Relaxed structures from a DFT study of Fe on Zr's site in HfZrO4 (P-1)

They can include metastable forms and reference structures, such as a clean host or a free molecule. Learned potentials proposed many of the starting structures, and made any amorphous part.

A periodic cell (FeHf12O48Zr11, charge +3, atomic moments summing to 1.3 μB), relaxed in DD-RSH-CAM with forces of up to 0.21 eV/Å left:
72
Lattice="-6.0065 5.1987 -5.2178 -6.0416 -5.2094 -5.2139 -3.3502 0.0228 10.493" pbc="T T T"
O -8.755 -0.959 -7.096
Fe -10.553 -0.06 -6.929
Hf -7.308 -2.494 -6.263
O -10.073 1.289 -5.742
O -11.016 -1.245 -5.353
O -6.264 -3.888 -5.106
O -6.224 1.313 -5.109
O -11.332 1.412 -5.016
O -8.124 3.422 -4.573
O -8.139 -1.662 -4.511
Hf -9.819 -2.788 -4.141
Hf -9.804 2.502 -3.95
Zr -6.946 -0.182 -3.697
Zr -12.045 -0.3 -3.648
O -8.603 0.975 -3.371
O -5.307 3.831 -2.761
O -5.381 -1.374 -2.718
O -10.456 -1.343 -2.716
O -5.758 -3.991 -2.528
O -5.757 1.348 -2.477
O -10.907 1.395 -2.419
O -2.504 -0.984 -1.851
O -7.677 -0.901 -1.851
O -7.661 4.249 -1.886
O -12.762 -0.936 -1.788
Zr -9.359 0.238 -1.498
Zr -4.197 0.207 -1.501
Zr -14.415 0.259 -1.476
Hf -6.476 -2.32 -1.091
Hf -6.469 2.793 -1.06
O -2.999 1.708 -0.787
O -8.097 -3.505 -0.74
O -8.15 1.696 -0.729
O -10.016 -1.27 -0.075
O -4.888 -1.255 -0.093
O -5.329 1.3 0.148
O -10.47 1.271 0.181
O -7.221 -1.665 0.76
O -7.243 3.501 0.791
O -12.356 -1.636 0.899
Hf -8.877 -2.824 1.118
Hf -8.901 2.4 1.101
Zr -11.044 -0.221 1.514
Zr -6.041 -0.172 1.548
Zr -0.942 -0.22 1.501
O -2.588 0.93 1.824
O -7.662 -4.269 1.874
O -7.762 0.925 1.897
O -12.723 1.142 2.038
O -4.463 -1.278 2.55
O -9.51 3.856 2.536
O -9.66 -1.36 2.575
O -10 -3.88 2.787
O -10.118 1.331 2.835
O -4.881 1.384 2.775
O -6.79 -0.906 3.426
Zr -3.314 0.254 3.736
Zr -8.444 0.245 3.772
Hf -10.5 2.932 4.143
Hf -5.594 -2.356 4.197
Hf -5.522 2.809 4.182
O -7.257 -3.492 4.545
O -7.223 1.729 4.524
O -4.028 -1.256 5.145
O -9.103 3.994 5.139
O -9.146 -1.245 5.169
O -4.393 1.308 5.387
O -6.346 -1.711 6.06
Hf -8.086 -2.711 6.345
Hf -7.968 2.361 6.371
Zr -5.103 -0.211 6.785
O -6.792 0.904 7.104

A periodic cell (FeHf12O48Zr11, charge +2), relaxed in DD-RSH-CAM with forces of up to 0.12 eV/Å left:
72
Lattice="-6.0065 5.1987 -5.2178 -6.0416 -5.2094 -5.2139 -3.3502 0.0228 10.493" pbc="T T T"
O -8.758 -0.872 -7.013
Fe -10.34 -0.079 -7.041
Hf -7.357 -2.392 -6.265
O -10.051 1.353 -5.802
O -11.024 -1.105 -5.506
O -6.241 -3.864 -5.064
O -6.218 1.328 -5.106
O -11.262 1.447 -5.009
O -8.096 3.433 -4.582
O -8.132 -1.691 -4.451
Hf -9.78 -2.837 -4.105
Hf -9.757 2.496 -3.947
Zr -12.038 -0.263 -3.695
Zr -6.919 -0.211 -3.69
O -8.582 0.964 -3.37
O -10.467 -1.345 -2.777
O -5.278 3.832 -2.794
O -5.366 -1.422 -2.717
O -5.738 1.326 -2.475
O -5.795 -4.07 -2.385
O -10.886 1.394 -2.415
O -2.499 -0.988 -1.86
O -7.688 4.195 -1.92
O -12.762 -0.918 -1.834
O -7.663 -0.912 -1.84
Zr -9.346 0.234 -1.481
Zr -4.185 0.216 -1.493
Zr -14.413 0.295 -1.488
Hf -6.459 -2.349 -1.084
Hf -6.439 2.82 -1.095
O -2.987 1.692 -0.759
O -8.108 -3.505 -0.733
O -8.138 1.693 -0.729
O -10.03 -1.266 -0.103
O -4.896 -1.217 -0.088
O -10.471 1.282 0.202
O -5.318 1.354 0.159
O -12.352 -1.68 0.81
O -7.222 -1.665 0.763
O -7.2 3.509 0.76
Hf -8.914 -2.785 1.116
Hf -8.889 2.388 1.101
Zr -6.035 -0.173 1.546
Zr -0.882 -0.21 1.512
Zr -11.181 -0.185 1.562
O -2.563 0.912 1.841
O -7.661 -4.232 1.86
O -7.735 0.925 1.885
O -12.896 0.906 2.003
O -4.455 -1.289 2.547
O -9.492 3.896 2.52
O -9.713 -1.309 2.567
O -9.996 -3.825 2.805
O -10.055 1.396 2.812
O -4.856 1.368 2.784
O -6.793 -0.916 3.41
Zr -3.298 0.241 3.743
Zr -8.462 0.239 3.761
Hf -10.473 2.952 4.136
Hf -5.577 -2.349 4.198
Hf -5.538 2.834 4.161
O -7.226 1.713 4.5
O -7.226 -3.494 4.555
O -4.009 -1.258 5.141
O -9.082 4.017 5.113
O -9.165 -1.219 5.161
O -4.394 1.299 5.393
O -6.338 -1.686 6.044
Hf -8.015 -2.804 6.399
Hf -7.945 2.355 6.352
Zr -5.093 -0.211 6.777
O -6.779 0.907 7.11

A periodic cell (FeHf12O48Zr11, charge +1, atomic moments summing to 3.2 μB), relaxed in DD-RSH-CAM with forces of up to 0.16 eV/Å left:
72
Lattice="-6.0065 5.1987 -5.2178 -6.0416 -5.2094 -5.2139 -3.3502 0.0228 10.493" pbc="T T T"
O -8.576 -0.893 -7.079
Fe -10.339 -0.06 -6.867
Hf -7.418 -2.381 -6.298
O -9.1 1.618 -6.177
O -10.953 -1.214 -5.379
O -6.29 -3.898 -5.064
O -6.239 1.295 -5.095
O -11.409 1.394 -4.943
O -8.143 3.468 -4.492
O -8.151 -1.7 -4.442
Hf -9.838 -2.803 -4.108
Hf -4.791 -2.741 -4.129
Hf -9.874 2.418 -4.032
Zr -12.042 -0.188 -3.686
Zr -6.958 -0.21 -3.675
O -8.644 0.927 -3.408
O -5.333 3.84 -2.751
O -10.504 -1.337 -2.721
O -5.374 -1.347 -2.712
O -5.801 1.357 -2.464
O -5.703 -3.895 -2.444
O -10.917 1.367 -2.379
O -2.551 -0.959 -1.828
O -12.81 -0.904 -1.796
O -7.667 -0.913 -1.822
O -7.666 4.287 -1.848
Zr -9.343 0.223 -1.478
Zr -4.246 0.231 -1.496
Zr -14.485 0.255 -1.452
Hf -6.466 2.838 -1.066
Hf -6.436 -2.427 -1.046
O -3.037 1.707 -0.758
O -8.142 -3.516 -0.733
O -8.142 1.712 -0.737
O -10.033 -1.29 -0.092
O -4.889 -1.266 -0.108
O -10.437 1.258 0.206
O -5.351 1.299 0.153
O -12.366 -1.659 0.815
O -7.247 -1.679 0.788
O -7.217 3.529 0.784
Hf -8.908 -2.833 1.118
Hf -8.894 2.4 1.125
Zr -6.05 -0.213 1.547
Zr -0.935 -0.224 1.518
Zr -11.045 -0.273 1.56
O -12.818 0.92 1.807
O -2.603 0.93 1.846
O -7.736 -4.261 1.915
O -7.724 0.925 1.893
O -9.568 -1.349 2.532
O -4.487 -1.34 2.529
O -9.569 3.869 2.535
O -10.062 -3.837 2.805
O -10.025 1.367 2.8
O -4.902 1.371 2.777
O -6.787 -0.924 3.442
Zr -3.346 0.244 3.736
Zr -8.454 0.247 3.771
Hf -5.594 -2.377 4.225
Hf -10.618 2.885 4.163
Hf -5.577 2.85 4.156
O -7.25 1.723 4.511
O -7.255 -3.545 4.618
O -4.042 -1.275 5.141
O -9.151 3.977 5.147
O -9.178 -1.251 5.169
O -4.435 1.278 5.394
O -6.38 -1.682 6.06
Hf -8.004 2.394 6.366
Zr -5.143 -0.207 6.788
O -6.832 0.934 7.119

A periodic cell (FeHf12O48Zr11, atomic moments summing to 4.1 μB), relaxed in DD-RSH-CAM with forces of up to 0.17 eV/Å left:
72
Lattice="-6.0065 5.1987 -5.2178 -6.0416 -5.2094 -5.2139 -3.3502 0.0228 10.493" pbc="T T T"
O -8.661 -0.921 -6.999
Fe -10.346 0.303 -6.761
Hf -7.282 -2.491 -6.252
Hf -7.409 2.771 -6.298
O -9.092 1.643 -5.98
O -10.945 -1.198 -5.357
O -6.237 -3.937 -5.082
O -6.221 1.25 -5.088
O -11.427 1.341 -5.031
O -8.111 -1.703 -4.461
O -8.14 3.479 -4.455
Hf -9.82 -2.781 -4.129
Hf -9.819 2.351 -4.125
Zr -12.029 -0.201 -3.697
Zr -6.908 -0.238 -3.685
O -8.6 0.905 -3.366
O -5.34 -1.364 -2.721
O -10.478 -1.347 -2.724
O -5.347 3.842 -2.739
O -5.782 1.355 -2.46
O -5.828 -3.868 -2.443
O -10.905 1.352 -2.441
O -12.784 -0.92 -1.784
O -7.658 -0.923 -1.821
O -2.537 -0.925 -1.834
O -7.67 4.295 -1.839
Zr -14.466 0.186 -1.464
Zr -9.326 0.241 -1.493
Zr -4.231 0.228 -1.51
Hf -6.42 2.87 -1.078
Hf -6.465 -2.401 -1.05
O -2.999 1.734 -0.796
O -8.184 -3.49 -0.723
O -8.122 1.719 -0.746
O -10.062 -1.239 -0.09
O -4.94 -1.238 -0.112
O -10.459 1.314 0.168
O -5.321 1.324 0.153
O -7.272 -1.676 0.815
O -7.216 3.531 0.778
O -12.369 -1.685 0.879
Hf -8.932 -2.818 1.14
Hf -8.884 2.413 1.102
Zr -11.159 -0.154 1.522
Zr -6.035 -0.209 1.542
Zr -0.9 -0.243 1.535
O -2.601 0.931 1.826
O -7.744 -4.287 1.885
O -12.872 0.908 1.93
O -7.744 0.937 1.887
O -4.497 -1.346 2.497
O -9.579 3.827 2.51
O -9.687 -1.364 2.565
O -10.037 -3.889 2.812
O -10.085 1.307 2.807
O -4.904 1.372 2.779
O -6.795 -0.898 3.426
Zr -3.34 0.249 3.717
Zr -8.469 0.248 3.768
Hf -5.591 -2.364 4.158
Hf -5.555 2.829 4.178
O -7.267 -3.505 4.509
O -7.251 1.732 4.503
O -4.038 -1.241 5.109
O -9.169 3.926 5.146
O -9.135 -1.277 5.158
O -4.458 1.31 5.406
O -6.338 -1.703 6.034
Hf -8.007 -2.822 6.396
Hf -8.027 2.405 6.37
Zr -5.136 -0.217 6.78
O -6.833 0.915 7.099

A periodic cell (FeHf12O48Zr11, charge -1, atomic moments summing to 4.9 μB), relaxed in DD-RSH-CAM with forces of up to 0.17 eV/Å left:
72
Lattice="-6.0065 5.1987 -5.2178 -6.0416 -5.2094 -5.2139 -3.3502 0.0228 10.493" pbc="T T T"
O -8.565 -0.913 -7.042
Fe -10.146 0.225 -6.777
Hf -7.389 -2.372 -6.302
Hf -7.398 2.792 -6.291
O -9.086 1.669 -5.971
O -10.931 -1.214 -5.357
O -6.235 -3.94 -5.08
O -6.226 1.261 -5.08
O -11.428 1.359 -4.99
O -8.135 -1.715 -4.429
O -8.13 3.486 -4.441
Hf -9.837 -2.798 -4.12
Hf -9.816 2.356 -4.118
Zr -12.039 -0.194 -3.696
Zr -6.921 -0.245 -3.68
O -8.608 0.895 -3.359
O -5.369 3.805 -2.764
O -5.348 -1.374 -2.726
O -10.499 -1.345 -2.716
O -5.8 1.33 -2.451
O -5.809 -3.888 -2.446
O -10.903 1.35 -2.416
O -12.807 -0.898 -1.794
O -7.649 -0.928 -1.807
O -2.538 -0.915 -1.835
O -7.66 4.303 -1.821
Zr -14.503 0.231 -1.466
Zr -9.33 0.233 -1.473
Zr -4.238 0.228 -1.501
Hf -6.44 -2.434 -1.058
Hf -6.421 2.872 -1.081
O -3.026 1.704 -0.758
O -8.177 -3.498 -0.734
O -8.132 1.722 -0.74
O -10.059 -1.263 -0.095
O -4.922 -1.251 -0.112
O -10.46 1.294 0.19
O -5.343 1.299 0.154
O -12.381 -1.694 0.81
O -7.259 -1.687 0.807
O -7.21 3.526 0.785
Hf -8.94 -2.809 1.124
Hf -8.901 2.402 1.119
Zr -6.041 -0.223 1.543
Zr -0.879 -0.222 1.54
Zr -11.182 -0.211 1.585
O -2.602 0.922 1.842
O -7.761 -4.276 1.881
O -12.856 0.918 1.91
O -7.734 0.924 1.878
O -9.6 -1.34 2.524
O -4.489 -1.349 2.504
O -9.582 3.866 2.507
O -10.066 -3.835 2.798
O -10.036 1.367 2.803
O -4.906 1.371 2.768
O -6.784 -0.899 3.433
Zr -3.341 0.245 3.717
Zr -8.478 0.242 3.761
Hf -5.588 -2.374 4.178
Hf -5.577 2.847 4.162
O -7.271 -3.495 4.506
O -7.26 1.719 4.488
O -4.034 -1.254 5.119
O -9.169 3.937 5.134
O -9.177 -1.258 5.152
O -4.46 1.294 5.389
O -6.35 -1.694 6.038
Hf -8.04 -2.835 6.393
Hf -8.035 2.4 6.361
Zr -5.143 -0.211 6.779
O -6.842 0.927 7.106

A periodic cell (FeHf12O48Zr11, charge -2, atomic moments summing to 3.9 μB), relaxed in DD-RSH-CAM with forces of up to 0.20 eV/Å left:
72
Lattice="-6.0065 5.1987 -5.2178 -6.0416 -5.2094 -5.2139 -3.3502 0.0228 10.493" pbc="T T T"
O -8.496 -0.986 -7.088
Fe -10.198 0.18 -6.762
Hf -7.374 -2.382 -6.308
Hf -7.406 2.805 -6.273
O -9.049 1.75 -5.938
O -10.976 -1.325 -5.252
O -6.22 -3.957 -5.106
O -6.225 1.259 -5.076
O -11.457 1.362 -4.962
O -8.135 -1.723 -4.425
O -8.115 3.516 -4.416
Hf -9.847 -2.803 -4.115
Hf -9.796 2.358 -4.137
Zr -6.915 -0.253 -3.677
Zr -12.038 -0.207 -3.685
O -8.601 0.891 -3.353
O -5.397 3.78 -2.76
O -5.328 -1.356 -2.724
O -10.487 -1.346 -2.685
O -5.886 -3.834 -2.515
O -10.898 1.34 -2.414
O -5.802 1.324 -2.445
O -12.809 -0.9 -1.789
O -7.647 -0.932 -1.807
O -2.53 -0.897 -1.841
O -7.661 4.309 -1.8
Zr -14.506 0.231 -1.476
Zr -9.334 0.229 -1.465
Zr -4.24 0.223 -1.5
Hf -6.43 -2.444 -1.068
Hf -6.432 2.863 -1.063
O -3.026 1.7 -0.751
O -8.179 -3.49 -0.739
O -8.135 1.715 -0.732
O -10.059 -1.263 -0.088
O -4.916 -1.259 -0.116
O -10.459 1.305 0.18
O -5.348 1.266 0.153
O -12.39 -1.699 0.802
O -7.257 -1.684 0.801
O -7.251 3.532 0.799
Hf -8.935 -2.798 1.125
Hf -8.916 2.399 1.126
Zr -6.039 -0.231 1.539
Zr -11.202 -0.213 1.606
Zr -0.863 -0.203 1.553
O -12.837 0.945 1.821
O -2.609 0.913 1.847
O -7.761 -4.277 1.873
O -7.729 0.929 1.876
O -9.536 -1.333 2.519
O -4.49 -1.349 2.505
O -9.579 3.881 2.498
O -10.068 -3.83 2.783
O -10.033 1.379 2.806
O -4.915 1.374 2.767
O -6.778 -0.891 3.432
Zr -3.342 0.248 3.713
Zr -8.482 0.239 3.752
Hf -5.583 -2.372 4.169
Hf -5.575 2.848 4.169
O -7.278 -3.474 4.472
O -7.26 1.719 4.482
O -4.034 -1.248 5.114
O -9.146 3.942 5.14
O -9.175 -1.255 5.153
O -4.461 1.299 5.385
O -6.348 -1.678 6.024
Hf -8.038 -2.832 6.383
Hf -8.044 2.402 6.361
Zr -5.143 -0.204 6.773
O -6.841 0.936 7.104

A periodic cell (FeHf12O48Zr11, charge -3, atomic moments summing to 3.2 μB), relaxed in DD-RSH-CAM with forces of up to 0.11 eV/Å left:
72
Lattice="-6.0065 5.1987 -5.2178 -6.0416 -5.2094 -5.2139 -3.3502 0.0228 10.493" pbc="T T T"
O -8.513 -0.962 -7.1
Fe -10.228 0.19 -6.78
Hf -7.387 -2.371 -6.325
Hf -7.417 2.817 -6.296
O -9.065 1.765 -5.977
O -10.966 -1.327 -5.291
O -6.237 -3.939 -5.129
O -6.238 1.276 -5.099
O -11.465 1.368 -5.021
O -8.14 -1.722 -4.438
O -8.118 3.507 -4.429
Hf -9.818 2.354 -4.165
Hf -9.861 -2.789 -4.14
Zr -12.034 -0.191 -3.707
Zr -6.929 -0.238 -3.685
O -8.622 0.885 -3.392
O -5.395 3.793 -2.782
O -10.479 -1.348 -2.697
O -5.32 -1.348 -2.748
O -5.891 -3.823 -2.546
O -5.812 1.335 -2.475
O -10.929 1.366 -2.45
O -2.534 -0.878 -1.863
O -12.808 -0.867 -1.796
O -7.637 -0.909 -1.823
O -7.66 4.329 -1.822
Zr -14.512 0.25 -1.505
Zr -9.361 0.238 -1.492
Zr -4.252 0.236 -1.525
Hf -6.441 -2.435 -1.091
Hf -6.443 2.876 -1.083
O -8.195 -3.46 -0.778
O -8.138 1.735 -0.767
O -3.033 1.708 -0.779
O -10.066 -1.248 -0.086
O -4.916 -1.244 -0.141
O -5.359 1.275 0.122
O -10.471 1.33 0.162
O -12.396 -1.692 0.788
O -7.25 -1.682 0.783
O -7.249 3.525 0.78
Hf -8.935 -2.782 1.1
Hf -8.912 2.415 1.096
Zr -6.04 -0.212 1.519
Zr -0.872 -0.192 1.533
Zr -11.212 -0.193 1.579
O -7.784 -4.265 1.845
O -7.752 0.934 1.85
O -2.629 0.901 1.803
O -12.845 0.956 1.788
O -4.495 -1.351 2.478
O -9.543 -1.32 2.51
O -9.586 3.891 2.478
O -4.925 1.393 2.735
O -10.088 -3.812 2.764
O -10.046 1.391 2.788
O -6.779 -0.861 3.422
Zr -8.486 0.254 3.729
Zr -3.354 0.257 3.686
Hf -5.585 -2.359 4.137
Hf -5.573 2.869 4.144
O -7.294 -3.446 4.443
O -7.269 1.742 4.457
O -9.187 -1.237 5.139
O -4.041 -1.235 5.094
O -9.155 3.958 5.116
O -4.478 1.32 5.36
O -6.352 -1.668 6.007
Hf -8.05 2.417 6.336
Hf -8.043 -2.823 6.356
Zr -5.143 -0.189 6.745
O -6.849 0.948 7.073

A periodic cell (FeHf12O48Zr11, charge +2, atomic moments summing to 3.9 μB), relaxed in DD-RSH-CAM with forces of up to 0.26 eV/Å left:
72
Lattice="-6.0065 5.1987 -5.2178 -6.0416 -5.2094 -5.2139 -3.3502 0.0228 10.493" pbc="T T T"
O -8.575 -0.921 -7.058
Fe -10.2 -0.028 -6.694
Hf -7.386 -2.411 -6.314
O -9.037 1.556 -5.945
O -10.951 -1.214 -5.334
O -6.276 -3.917 -5.093
O -6.227 1.26 -5.114
O -11.407 1.397 -4.986
O -8.141 3.473 -4.483
O -8.156 -1.713 -4.444
Hf -9.85 -2.804 -4.107
Hf -9.875 2.423 -4.033
Zr -6.989 -0.252 -3.715
Zr -12.057 -0.162 -3.674
O -8.641 0.924 -3.415
O -5.41 -1.407 -2.726
O -10.499 -1.327 -2.711
O -5.282 3.678 -2.718
O -5.619 -4.124 -2.492
O -5.772 1.505 -2.462
O -10.916 1.382 -2.411
O -2.552 -0.97 -1.824
O -12.802 -0.873 -1.784
O -7.657 -0.869 -1.816
O -7.633 4.292 -1.841
Zr -9.363 0.224 -1.479
Zr -4.197 0.237 -1.495
Zr -14.482 0.261 -1.468
Hf -6.445 -2.376 -1.004
Hf -6.523 2.837 -0.967
O -8.124 -3.494 -0.761
O -8.183 1.719 -0.708
O -3.028 1.692 -0.748
O -10.051 -1.256 -0.094
O -4.88 -1.246 -0.104
O -10.509 1.282 0.205
O -5.361 1.307 0.153
O -12.372 -1.676 0.795
O -7.241 -1.659 0.761
O -7.24 3.527 0.845
Hf -8.93 -2.805 1.102
Hf -8.943 2.396 1.15
Zr -0.964 -0.241 1.489
Zr -11.138 -0.243 1.566
Zr -6.045 -0.182 1.558
O -2.582 0.921 1.835
O -7.758 -4.251 1.881
O -7.744 0.924 1.873
O -12.937 1.01 1.989
O -9.616 -1.335 2.501
O -4.476 -1.314 2.54
O -9.574 3.874 2.552
O -10.075 -3.834 2.78
O -10.054 1.377 2.788
O -4.881 1.38 2.754
O -6.797 -0.906 3.418
Zr -8.48 0.225 3.733
Zr -3.33 0.247 3.733
Hf -5.559 2.863 4.131
Hf -5.587 -2.356 4.194
Hf -10.614 2.877 4.181
O -7.27 -3.479 4.519
O -7.239 1.715 4.452
O -9.202 -1.259 5.132
O -4.023 -1.256 5.148
O -9.139 3.954 5.159
O -4.427 1.298 5.369
O -6.361 -1.679 6.035
Hf -8.077 -2.737 6.309
Hf -7.958 2.345 6.267
Zr -5.119 -0.207 6.776
O -6.84 0.891 7.099

A periodic cell (FeHf12O48Zr11, charge +4, atomic moments summing to 4 μB), relaxed in DD-RSH-CAM with forces of up to 0.19 eV/Å left:
72
Lattice="-6.0065 5.1987 -5.2178 -6.0416 -5.2094 -5.2139 -3.3502 0.0228 10.493" pbc="T T T"
O -8.557 -0.888 -7.134
Fe -10.248 -0.082 -6.92
Hf -7.407 -2.395 -6.322
Hf -7.278 2.844 -6.299
O -9.192 1.59 -6.031
O -10.97 -1.006 -5.35
O -6.222 1.301 -5.06
O -6.272 -3.911 -5.046
O -11.557 1.48 -4.884
O -8.123 3.484 -4.471
O -8.16 -1.712 -4.442
Hf -9.774 -2.874 -4.069
Hf -9.812 2.482 -4.005
Zr -6.993 -0.222 -3.755
Zr -12.108 -0.234 -3.595
O -8.676 0.934 -3.425
O -10.491 -1.365 -2.698
O -5.436 -1.335 -2.741
O -5.289 3.705 -2.719
O -5.603 -3.936 -2.385
O -10.953 1.373 -2.418
O -5.981 1.289 -2.309
O -2.578 -0.987 -1.818
O -12.809 -0.923 -1.771
O -7.669 -0.804 -1.804
O -7.647 4.238 -1.82
Zr -9.457 0.141 -1.55
Zr -4.188 0.192 -1.451
Zr -14.499 0.267 -1.43
Hf -6.499 -2.348 -1.112
Hf -6.351 2.975 -0.976
O -8.157 -3.49 -0.777
O -8.093 1.727 -0.776
O -3.033 1.697 -0.733
O -10.013 -1.306 -0.107
O -4.894 -1.263 -0.099
O -10.377 1.266 0.151
O -5.353 1.356 0.161
O -12.311 -1.677 0.769
O -7.206 -1.718 0.761
O -7.237 3.512 0.82
Hf -8.905 -2.832 1.107
Hf -8.957 2.438 1.211
Zr -11.021 -0.257 1.519
Zr -0.887 -0.241 1.54
Zr -6.052 -0.201 1.553
O -12.82 0.933 1.636
O -7.758 0.906 1.808
O -7.753 -4.27 1.921
O -2.549 0.892 1.866
O -9.562 -1.356 2.508
O -4.454 -1.327 2.559
O -9.607 3.872 2.581
O -10.085 -3.847 2.812
O -4.864 1.337 2.765
O -10.041 1.371 2.803
O -6.788 -0.916 3.407
Zr -8.466 0.202 3.742
Zr -3.333 0.216 3.76
Hf -5.531 2.799 4.133
Hf -5.591 -2.358 4.215
O -7.237 1.709 4.437
O -7.242 -3.519 4.595
O -9.198 -1.263 5.128
O -4.005 -1.301 5.173
O -9.142 3.965 5.159
O -4.447 1.261 5.394
O -6.381 -1.636 6.033
Hf -7.902 2.462 6.214
Hf -8.122 -2.707 6.357
Zr -5.169 -0.192 6.803
O -6.953 0.952 7.155

A periodic cell (FeHf12O48Zr11, charge -4, atomic moments summing to 3.9 μB), relaxed in DD-RSH-CAM with forces of up to 0.10 eV/Å left:
72
Lattice="-6.0065 5.1987 -5.2178 -6.0416 -5.2094 -5.2139 -3.3502 0.0228 10.493" pbc="T T T"
O -8.439 -0.945 -7.028
Fe -10.179 0.199 -6.825
Hf -7.35 -2.391 -6.304
Hf -7.404 2.803 -6.278
O -9.05 1.736 -5.946
O -10.971 -1.308 -5.259
O -6.232 -3.965 -5.108
O -6.239 1.249 -5.085
O -11.447 1.357 -4.956
O -8.132 -1.739 -4.404
O -8.117 3.498 -4.413
Hf -9.868 -2.795 -4.12
Hf -9.803 2.348 -4.13
Zr -6.91 -0.257 -3.676
Zr -12.042 -0.208 -3.686
O -8.603 0.888 -3.355
O -5.363 3.783 -2.763
O -10.472 -1.317 -2.683
O -5.318 -1.35 -2.709
O -5.936 -3.816 -2.519
O -5.81 1.327 -2.457
O -10.913 1.325 -2.417
O -12.803 -0.891 -1.793
O -7.636 -0.917 -1.796
O -2.531 -0.896 -1.832
O -7.624 4.314 -1.803
Zr -14.501 0.233 -1.469
Zr -9.336 0.23 -1.459
Zr -4.247 0.226 -1.499
Hf -6.434 2.875 -1.077
Hf -6.458 -2.447 -1.033
O -8.124 1.728 -0.752
O -3.032 1.717 -0.772
O -8.152 -3.469 -0.702
O -10.031 -1.26 -0.086
O -4.897 -1.258 -0.099
O -10.45 1.317 0.142
O -5.351 1.263 0.117
O -12.416 -1.716 0.773
O -7.252 -1.677 0.826
O -7.25 3.519 0.808
Hf -8.94 -2.788 1.126
Hf -8.925 2.402 1.12
Zr -11.135 -0.247 1.64
Zr -6.009 -0.213 1.574
Zr -0.875 -0.211 1.575
O -12.893 0.911 1.793
O -7.769 0.902 1.847
O -2.664 0.873 1.791
O -7.769 -4.29 1.877
O -4.47 -1.404 2.514
O -9.571 3.892 2.508
O -9.389 -1.384 2.622
O -5.061 1.419 2.666
O -10.08 -3.861 2.789
O -10.045 1.424 2.795
O -6.713 -0.831 3.474
Zr -8.504 0.229 3.725
Zr -3.4 0.271 3.67
Hf -5.568 -2.372 4.182
Hf -5.568 2.833 4.173
O -7.293 -3.444 4.455
O -7.268 1.723 4.466
O -4.035 -1.255 5.15
O -9.165 3.938 5.134
O -9.175 -1.258 5.196
O -4.5 1.314 5.391
O -6.345 -1.695 6.046
Hf -8.021 2.407 6.332
Hf -8.034 -2.85 6.394
Zr -5.14 -0.202 6.762
O -6.852 0.92 7.096

A periodic cell (FeHf12O48Zr11, charge +3, atomic moments summing to 4.8 μB), relaxed in DD-RSH-CAM with forces of up to 0.23 eV/Å left:
72
Lattice="-6.0065 5.1987 -5.2178 -6.0416 -5.2094 -5.2139 -3.3502 0.0228 10.493" pbc="T T T"
O -8.542 -0.936 -7.102
Fe -10.206 -0.12 -6.86
Hf -7.365 -2.426 -6.327
O -9.174 1.565 -5.992
O -10.986 -1.077 -5.348
O -6.268 -3.918 -5.053
O -6.226 1.267 -5.124
O -11.525 1.468 -4.899
O -8.152 -1.708 -4.462
O -8.111 3.485 -4.483
Hf -9.807 -2.837 -4.086
Hf -9.805 2.495 -4.011
Zr -7.012 -0.234 -3.775
Zr -12.073 -0.249 -3.603
O -8.65 0.948 -3.439
O -5.428 -1.309 -2.761
O -10.483 -1.354 -2.701
O -5.287 3.67 -2.709
O -5.797 1.54 -2.451
O -5.551 -3.986 -2.409
O -10.918 1.395 -2.431
O -7.675 -0.841 -1.851
O -2.55 -0.981 -1.821
O -12.79 -0.909 -1.763
O -7.628 4.302 -1.833
Zr -9.374 0.249 -1.488
Zr -4.159 0.229 -1.491
Zr -14.471 0.256 -1.442
Hf -6.49 -2.306 -1.107
Hf -6.517 2.873 -0.952
O -8.122 -3.474 -0.781
O -8.174 1.73 -0.726
O -3.011 1.696 -0.743
O -10.013 -1.268 -0.092
O -4.875 -1.252 -0.127
O -10.5 1.266 0.189
O -5.335 1.342 0.159
O -7.197 -1.681 0.74
O -12.343 -1.694 0.793
O -7.245 3.506 0.863
Hf -8.884 -2.824 1.098
Hf -8.949 2.382 1.143
Zr -11.065 -0.278 1.544
Zr -6.033 -0.173 1.55
Zr -0.907 -0.24 1.521
O -2.556 0.914 1.842
O -12.892 0.96 1.81
O -7.73 -4.273 1.896
O -7.74 0.906 1.86
O -9.571 -1.364 2.499
O -4.439 -1.295 2.536
O -9.579 3.849 2.557
O -10.054 -3.862 2.799
O -10.053 1.352 2.783
O -4.865 1.362 2.76
O -6.775 -0.912 3.402
Zr -8.457 0.216 3.728
Zr -3.32 0.241 3.744
Hf -5.593 -2.358 4.196
Hf -5.523 2.827 4.15
Hf -10.603 2.861 4.168
O -7.275 -3.47 4.522
O -7.223 1.701 4.453
O -9.193 -1.268 5.117
O -4.02 -1.267 5.153
O -9.129 3.949 5.154
O -4.401 1.287 5.383
O -6.362 -1.676 6.039
Hf -8.092 -2.71 6.328
Hf -7.933 2.366 6.257
Zr -5.112 -0.213 6.78
O -6.836 0.903 7.113
